WGa2 intermetallic (space group Cmcm) by MS-B86bl → density of states within about 0.2 eV of the Fermi level 0.249 states/eV per atom
ordered Mg0.5Zn0.5Zr (space group P4mm) by r²SCAN → density of states within about 0.2 eV of the Fermi level 0.709 states/eV per atom, mean Fermi velocity 3.546 10⁵ m/s, Drude plasma energy (mean over directions) 3.796 eV, Drude plasma energy (in the basal plane) 4.310 eV, Drude plasma energy (along c) 2.463 eV, resistivity times mean free path, ρλ (mean over directions) 14.19 10⁻¹⁶ Ω m²
ordered Ta0.75Nb0.25N (space group P-6m2) by r²SCAN-L → density of states within about 0.2 eV of the Fermi level 0.035 states/eV per atom
TaCo2Ni intermetallic (space group P4/mmm) by r²SCAN-L → density of states within about 0.2 eV of the Fermi level 0.387 states/eV per atom, mean Fermi velocity 2.877 10⁵ m/s, spin polarisation near the Fermi level -82.17 %, largest spin moment on one atom 0.516 μB
AgCuZnPbSe4 (space group I-4) by r²SCAN → density of states within about 0.2 eV of the Fermi level 0.250 states/eV per atom
Mg3TiAg4 intermetallic (space group P4/mmm) by PBEsol → density of states within about 0.2 eV of the Fermi level 0.614 states/eV per atom
C15 TaCo2 by r²SCAN+rVV10 → density of states within about 0.2 eV of the Fermi level 0.777 states/eV per atom, spin polarisation near the Fermi level 25.13 %, largest spin moment on one atom 1.491 μB
PbSn intermetallic (space group Pmna) by PBEsol → density of states within about 0.2 eV of the Fermi level 0.199 states/eV per atom
Pt3Rh (space group Pm-3m), on the lattice of Mn3Rh by PBEsol → density of states within about 0.2 eV of the Fermi level 1.135 states/eV per atom, mean Fermi velocity 5.393 10⁵ m/s
CsAgAsCl6 (space group C2), ε = +1% along [001], all other strain components zero by LDA (remark: doubtful: the average over energy may be far from the value at the Fermi level itself, and can even change the other way) → density of states within about 0.2 eV of the Fermi level 0.577 states/eV per atom
BaMgCu2Al2 intermetallic (space group P-3m1) by HISS+SOC → density of states within about 0.2 eV of the Fermi level 0.354 states/eV per atom
tantalum molybdenum silicide (Ta2MoSi) (space group Ama2) by HSEsol (remark: doubtful: the average over energy may be far from the value at the Fermi level itself, and can even change the other way) → density of states within about 0.2 eV of the Fermi level 0.311 states/eV per atom
WMoSn (space group I4/mmm), +0.5% biaxial strain in the (001) plane by rev-vdW-DF2 → density of states within about 0.2 eV of the Fermi level 0.354 states/eV per atom
TiRh5 intermetallic (space group Cmmm), uniaxial strain ε = -2% along [001] by HISS → density of states within about 0.2 eV of the Fermi level 0.573 states/eV per atom, energy relative to the unstrained cell 5.247 meV/atom, uniaxial stress, positive in tension -6.022 GPa
Rh2Zr3Cd intermetallic (space group Fmmm) by mBEEF → density of states within about 0.2 eV of the Fermi level 0.834 states/eV per atom
CaAuCuGe2 (space group I-4m2) by LAK → density of states within about 0.2 eV of the Fermi level 0.301 states/eV per atom
CrNi intermetallic (space group P4/mmm) by r²SCAN+SOC → density of states within about 0.2 eV of the Fermi level 1.217 states/eV per atom
Hg2MgSe2Te (space group Immm) by r²SCAN+rVV10 → density of states within about 0.2 eV of the Fermi level 0.334 states/eV per atom
face-centered cubic palladium, (111) biaxial strain, ε = -1.5% by HSE06 → density of states within about 0.2 eV of the Fermi level 1.436 states/eV per atom, mean Fermi velocity 3.946 10⁵ m/s
SbSO (space group I4/mmm), ε = +2% along [110], all other strain components zero by LDA → density of states within about 0.2 eV of the Fermi level 0.125 states/eV per atom
magnesium platinum arsenide (Mg2Pt3As) (space group R-3m), in the Mg2Ni3As lattice by LDA → density of states within about 0.2 eV of the Fermi level 0.290 states/eV per atom
tungsten ruthenium carbide (WRu3C4) (space group R3m) by mBEEF → density of states within about 0.2 eV of the Fermi level 0.436 states/eV per atom
LaPdNiZn (space group R3m) by PBEsol → density of states within about 0.2 eV of the Fermi level 0.489 states/eV per atom, mean Fermi velocity 4.399 10⁵ m/s
Ti3Bi (space group Pm-3n) by r²SCAN+rVV10 → density of states within about 0.2 eV of the Fermi level 1.696 states/eV per atom
RhAg intermetallic (space group P-3m1) by PBEsol → density of states within about 0.2 eV of the Fermi level 1.097 states/eV per atom, mean Fermi velocity 3.406 10⁵ m/s, Drude plasma energy (mean over directions) 5.782 eV, Drude plasma energy (in the basal plane) 6.119 eV, Drude plasma energy (along c) 5.040 eV, resistivity times mean free path, ρλ (mean over directions) 8.071 10⁻¹⁶ Ω m²
barium gold cadmium germanide (BaAuCdGe2) (space group I-4m2) by HSE06 → density of states within about 0.2 eV of the Fermi level 0.233 states/eV per atom
Si5CGe4 (space group R3m), ε = -3% along [0001], all other strain components zero by WC → density of states within about 0.2 eV of the Fermi level 0.077 states/eV per atom
HfZr3Cu2 (space group P4mm) by LDA → density of states within about 0.2 eV of the Fermi level 0.623 states/eV per atom
osmium aluminum silicide (Os4Al3Si) (space group P4/mmm) by WC → density of states within about 0.2 eV of the Fermi level 0.569 states/eV per atom
Hf2TiSe4Te2 (space group P3m1), +6.75% shear strain between [11-20] and [0001] by HSE06+D3(BJ) → density of states within about 0.2 eV of the Fermi level 0.156 states/eV per atom, energy relative to the unstrained cell 7.129 meV/atom, shear stress 1.372 GPa
ThCr2Si2-type SrCo2Si2 by BEEF-vdW → density of states within about 0.2 eV of the Fermi level 0.496 states/eV per atom
ScCo2BSi (space group I4mm) by HSE06 → density of states within about 0.2 eV of the Fermi level 0.259 states/eV per atom, shear modulus (Hill average) 133.4 GPa, Young's modulus (Hill average) 325.1 GPa, elastic constant C11 376.4 GPa, elastic constant C12 113.3 GPa, elastic constant C13 117.0 GPa